Compound  System  Theory  Only stable charge [e]
luzonite-type Ga0.75Al0.25As  Gd replacing Ga, an ordered alloy  HSE06  0.00